Simulation summary

DFT-LDA gives Ca2Co2BSi (Immm) (-3% biaxial strain in (100), no Poisson relaxation) a DOS near EF (about ±0.2 eV) of 0.448 states/eV per atom, a strain energy of 21.81 meV atom⁻¹ and a ⟨σ∥⟩ (tension positive) of -7.490 GPa. DFT (PBEsol) predicts that Ni4AuSn3 (P4/mmm) has a DOS near EF (about ±0.2 eV) of 0.446 states/eV per atom, a VRH shear modulus G of 29.12 GPa, an E_Hill of 81.90 GPa, a C11 of 190.9 GPa, a C12 of 114.3 GPa and a C13 of 132.7 GPa. DFT (PBEsol) predicts that Zr4PtCu (I422) has a DOS near EF (about ±0.2 eV) of 1.062 states/eV per atom, a VRH shear modulus G of 31.45 GPa, an E_Hill of 87.62 GPa, a C11 of 190.2 GPa, a C12 of 124.2 GPa and a C13 of 101.5 GPa. PBEsol+D3(BJ) gives In3Ga2N4As (R3m) a DOS near EF (about ±0.2 eV) of 0.047 states/eV per atom. DFT (PBEsol) gives TiRu2AgAl2 (Cmmm) a DOS near EF (about ±0.2 eV) of 0.548 states/eV per atom. DFT (PBEsol) gives SnGe3C2 (P3m1) (+1.6% biaxial strain in the (0001) plane, other dimensions held) a DOS near EF (about ±0.2 eV) of 0.122 states/eV per atom, a strain energy of 6.063 meV atom⁻¹ and a ⟨σ∥⟩ (tension positive) of 3.577 GPa. DFT-LDA predicts that Mg4IrAgGe2 (P-6m2) has a DOS near EF (about ±0.2 eV) of 0.242 states/eV per atom. DFT (PBEsol) gives HfPdCuIn (F-43m) a DOS near EF (about ±0.2 eV) of 0.384 states/eV per atom, an avg. Fermi velocity vF of 5.168 10⁵ m/s, a VRH shear modulus G of 42.76 GPa, an E_Hill of 117.2 GPa, a C11 of 173.0 GPa and a C12 of 140.1 GPa. optPBE-vdW gives ScZrRuCo (P4mm) ((100) in-plane biaxial strain of -1.2%) a DOS near EF (about ±0.2 eV) of 0.438 states/eV per atom, a strain energy of 5.008 meV atom⁻¹ and a ⟨σ∥⟩ (tension positive) of -3.806 GPa. DFT (PBEsol) gives YCoSi (P4/nmm) a DOS near EF (about ±0.2 eV) of 0.953 states/eV per atom, a spin polarization near the Fermi level of 8.44 %, a VRH shear modulus G of 54.29 GPa, an E_Hill of 138.2 GPa, a C11 of 190.2 GPa and a C12 of 52.22 GPa. r2SCAN meta-GGA gives TiTaMoRu (P4mm) a DOS near EF (about ±0.2 eV) of 0.693 states/eV per atom, an avg. Fermi velocity vF of 4.205 10⁵ m/s, a free-carrier plasma energy averaged over all directions of 5.730 eV, an ωp (basal plane) of 5.967 eV, an intraband plasma frequency ωp (E ∥ c) of 5.224 eV and a bulk resistivity × MFP, directional mean of 8.539 10⁻¹⁶ Ω m². r2SCAN meta-GGA gives Ge5Sn3 (R3m) a DOS near EF (about ±0.2 eV) of 0.044 states/eV per atom. rev-vdW-DF2 gives Ti3S2Se4 (P-3m1) a DOS near EF (about ±0.2 eV) of 0.312 states/eV per atom. r2SCAN meta-GGA predicts that SrYRu2Ge2 (P4mm) (on the lattice of SrCaRu2Ge2) has a DOS near EF (about ±0.2 eV) of 0.622 states/eV per atom, a free-carrier plasma energy averaged over all directions of 2.352 eV, an ωp (basal plane) of 2.451 eV, an intraband plasma frequency ωp (E ∥ c) of 2.138 eV, a bulk resistivity × MFP, directional mean of 24.60 10⁻¹⁶ Ω m² and an in-plane ρλ product of 22.70 10⁻¹⁶ Ω m². optB88-vdW predicts that VMoGe4 (C2/m) has a DOS near EF (about ±0.2 eV) of 0.414 states/eV per atom. GAM gives BaPdPt2O6 (Cmmm) a DOS near EF (about ±0.2 eV) of 0.360 states/eV per atom, a VRH shear modulus G of 52.03 GPa, an E_Hill of 138.5 GPa, a ν_VRH of 0.331, a longitudinal wave velocity of the polycrystalline aggregate of 4.819 km s⁻¹ and an aggregate shear-wave velocity VS of 2.423 km s⁻¹.